crystal & symmetry & case & method & result \\
\hline
In$_5$NP$_4$ & #160 & -1.5% axial strain in the [0001] direction & HISS & theoretical smallest direct gap 0.413 eV; E$_{strain}$ 2.287 meV atom⁻¹; uniaxial stress σ (positive in tension) -2.099 GPa \\
Hf$_2$ScN & #194 & +2.4% axial strain in the [11$\bar{2}$0] direction & PET-OMAD-S (machine-learned potential) & atomic volume 17 Å³/atom \\